At the rev-vdW-DF2 level, an ordered monolayer of the thiol C10H5F17S (R-SH → RS* + ½ H2, R = 1H,1H,2H,2H-perfluorodecyl) on (111) face of bare copper (2.6 molecules per nm², 1 per cell) (remark: this kind of calculation missed its lab check; without the metal adatoms that real thiolates bind) shows a monolayer thickness d between the uppermost atoms of the uncoated substrate and of the molecules, neglecting H of 12.3 Å.